Within DD-PBE0 on HSE06 geometries, the (O_{N}–Ge_{Al}) defect complex in wurtzite AlN (P63mc) (charge -1, spin 1/2, about C1 symmetry, nucleus: Al with 4 N at 1.85 to 1.90 Å, 3.14 Å from the atom with the most spin) (remark: this charge is never the stable one; the isotropic part lacks core polarization) is found to have an isotropic hyperfine parameter a for ²⁷Al of 18.8 MHz and an axial part b of the aluminum-27 hyperfine interaction (A∥ = A_iso + 2b) of 0.86 MHz. The (F_{O}–Ca_{Al}) defect complex in α-Al2O3 (R-3c) (charge +1, spin 1/2, about C1 symmetry, nucleus: Al with 6 O at 1.85 to 1.97 Å, 1.87 Å from the atom with the most spin) was studied in PBEsol on HSE06 geometries (remark: the isotropic part lacks core polarization), where its isotropic hyperfine parameter a for ²⁷Al equals -9.76 MHz and its axial part b of the aluminum-27 hyperfine interaction (A∥ = A_iso + 2b) equals 0.61 MHz.